DFT results

C24H32I6N4Pb [P-1]; r²SCAN+rVV10; average net Bader charge per N atom -1.13 e; average net Bader charge per H atom 0.20 e; average net Bader charge per Pb atom 0.99 e; average net Bader charge per C atom 0.04 e; average net Bader charge per I atom -0.64 e
tetragonal Y3Ru2Sn [P4/mmm, No. 123]; r2SCAN; average net Bader charge per Y atom 1.51 e; average net Bader charge per Ru atom -1.69 e; average net Bader charge per Sn atom -1.17 e
monoclinic Cs2TlAsCl6 [P21/c, No. 14]; r²SCAN+rVV10; average net Bader charge per Cs atom 0.89 e; average net Bader charge per Tl atom 0.75 e; average net Bader charge per As atom 1.34 e; average net Bader charge per Cl atom -0.65 e
tetragonal BaZn2Ga2 [I4/mmm, No. 139]; r2SCAN; average net Bader charge per Ba atom 1.21 e; average net Bader charge per Zn atom -0.33 e; average net Bader charge per Ga atom -0.28 e
Zr5Pb3Si [P63/mcm]; r2SCAN; average net Bader charge per Zr atom 1.18 e; average net Bader charge per Pb atom -1.47 e; average net Bader charge per Si atom -1.48 e
tetragonal CaScRh2 [P4/mmm, No. 123]; r2SCAN; average net Bader charge per Ca atom 1.26 e; average net Bader charge per Sc atom 1.56 e; average net Bader charge per Rh atom -1.41 e
orthorhombic La3InSn4 [Fmm2, No. 42]; r2SCAN; average net Bader charge per La atom 1.37 e; average net Bader charge per In atom -0.48 e; average net Bader charge per Sn atom -0.91 e
hexagonal Ti4GaC2Bi [P-6m2, No. 187]; r2SCAN; average net Bader charge per Ti atom 1.50 e; average net Bader charge per Ga atom -0.95 e; average net Bader charge per C atom -2.12 e; average net Bader charge per Bi atom -0.79 e
ScHfRu2 [Fm-3m]; r2SCAN; average net Bader charge per Sc atom 1.52 e; average net Bader charge per Hf atom 1.49 e; average net Bader charge per Ru atom -1.50 e
orthorhombic Y(SeO3)Br [Pnma, No. 62]; r2SCAN; average net Bader charge per Y atom 2.28 e; average net Bader charge per Se atom 2.13 e; average net Bader charge per Br atom -0.74 e; average net Bader charge per O atom -1.22 e
orthorhombic NaAgPbBr4 [Imma, No. 74]; r²SCAN+rVV10; average net Bader charge per Na atom 0.87 e; average net Bader charge per Ag atom 0.52 e; average net Bader charge per Pb atom 1.19 e; average net Bader charge per Br atom -0.64 e
hexagonal KLiSO4; r2SCAN; average net Bader charge per K atom 0.90 e; average net Bader charge per Li atom 0.91 e; average net Bader charge per S atom 4.09 e; average net Bader charge per O atom -1.47 e